r²SCAN+rVV10 run on hexagonal indium monotelluride (InTe) (P63/mmc), +1.5% uniaxial deformation along [11-20] finished: strain energy Es = 1.197 meV/atom, uniaxial tensile stress (negative in compression) = 0.703 GPa
PBEsol run on cubic barium titanium oxide (Pm-3m), ε = +1% along [110], all other strain components zero finished: strain energy Es = 1.243 meV/atom, uniaxial tensile stress (negative in compression) = 3.296 GPa
GFN1-xTB (tight binding) run on cubic SiGe3C4 (P-43m), (111)-plane biaxial strain: +3%, cell clamped out of plane finished: strain energy Es = 27.87 meV/atom, half-trace of the in-plane stress tensor (compression negative) = 11.51 GPa
Stillinger-Weber (force field) run on trigonal CdHgZnS3 (P3m1), shear strain of +4.5% between the [1-100] and [11-20] directions finished: strain energy Es = 5.427 meV/atom, stress in shear = 1.667 GPa
PBEsol run on Ga3AlO6 (R3), +2.4% uniaxial strain along [1-100] finished: strain energy Es = 4.737 meV/atom, uniaxial tensile stress (negative in compression) = 6.814 GPa
PBE run on gallium(III) arsenide (GaAs), (110)-plane biaxial strain: +2% (remark: doubtful: it includes the strain energy of another functional's geometry) finished: strain energy Es = -4.060 meV/atom
PET-MAD-S 1.6 (machine-learned potential) run on cubic potassium hexabromostannate (Fm-3m), (110)-plane biaxial strain: -1.5%, cell clamped out of plane finished: strain energy Es = 1.805 meV/atom, half-trace of the in-plane stress tensor (compression negative) = -0.617 GPa
CHGNet 0.3.0 (machine-learned potential) run on monoclinic Hf2CN (Pm), shear strain of +3.6% between the [001] and [100] directions finished: strain energy Es = 3.614 meV/atom, stress in shear = 2.668 GPa
SevenNet-0 (machine-learned potential) run on hexagonal Zr4ZnGeC2 (P-6m2), -1.2% uniaxial deformation along [11-20] finished: strain energy Es = 0.874 meV/atom, uniaxial tensile stress (negative in compression) = -1.361 GPa
MACE-MPA-0 (machine-learned potential) run on CrMnB8 (C2/m), +1.5% biaxial strain in the (001) plane, other dimensions held finished: strain energy Es = 7.240 meV/atom, half-trace of the in-plane stress tensor (compression negative) = 10.09 GPa
PBE run on MoSi3C4 (Cm), -1% uniaxial strain along [001] finished: strain energy Es = 1.134 meV/atom, uniaxial tensile stress (negative in compression) = -3.292 GPa
rev-vdW-DF2 run on Mg4Se3S (Pm-3m), +3.6% shear strain between [001] and [110] finished: strain energy Es = 3.785 meV/atom, stress in shear = 1.709 GPa
LDA run on trigonal InGa2As2Sb (P3m1), (10-10)-plane biaxial strain: +1% finished: strain energy Es = 1.829 meV/atom, half-trace of the in-plane stress tensor (compression negative) = 1.182 GPa
rigid-ion Morse (force field) run on Mg2TiO4 (P4122), -3% biaxial strain in the (001) plane finished: strain energy Es = 12.60 meV/atom, half-trace of the in-plane stress tensor (compression negative) = -6.391 GPa
PBE run on rhombohedral magnesium silicon nitride (MgSiN2) (R3m), (0001)-plane biaxial strain: +3% finished: strain energy Es = 21.49 meV/atom, half-trace of the in-plane stress tensor (compression negative) = 9.920 GPa
MACE-MPA-0 (machine-learned potential) run on monoclinic LuFe2O4 (C2/m), (001)-plane biaxial strain: +1% finished: strain energy Es = -4.111 meV/atom, half-trace of the in-plane stress tensor (compression negative) = 1.809 GPa
MACE-MPA-0 (machine-learned potential) run on MnP-type platinum silicide, (010)-plane biaxial strain: -1.5% finished: strain energy Es = 5.349 meV/atom, half-trace of the in-plane stress tensor (compression negative) = -3.779 GPa
PBEsol run on monoclinic tungstic oxide (P21/c), (001)-plane biaxial strain: +0.8% finished: strain energy Es = 0.498 meV/atom, half-trace of the in-plane stress tensor (compression negative) = 0.942 GPa
PBE run on tetragonal Rb2ClBr (P4/mmm), (001)-plane biaxial strain: -1.5% finished: strain energy Es = 1.977 meV/atom, half-trace of the in-plane stress tensor (compression negative) = -0.624 GPa
r2SCAN run on rhombohedral TiSn3S8 (R-3m), -1% uniaxial deformation along [1-100] finished: strain energy Es = 0.559 meV/atom, uniaxial tensile stress (negative in compression) = -0.712 GPa
PET-OMAD-S+D3(BJ) (machine-learned potential) run on InGaSSe, free-standing 2D crystal, biaxial in-plane strain ε = +0.5% finished: strain energy Es = 0.401 meV/atom, avg. in-plane σ2D (tension > 0) = 0.416 N/m
rigid-ion Morse (force field) run on orthorhombic GeSi2O6 (C222), ε = +1.6% along [100], all other strain components zero finished: strain energy Es = 2.206 meV/atom, uniaxial tensile stress (negative in compression) = 2.951 GPa
LDA run on orthorhombic Sr2CaTi3O9 (Cmmm), +1% uniaxial deformation along [010] finished: strain energy Es = 0.938 meV/atom, uniaxial tensile stress (negative in compression) = 2.894 GPa
PET-MAD-S 1.6 (machine-learned potential) run on monoclinic GeSi3O8 (C2/m), (010)-plane biaxial strain: +1% finished: strain energy Es = 2.347 meV/atom, half-trace of the in-plane stress tensor (compression negative) = 4.470 GPa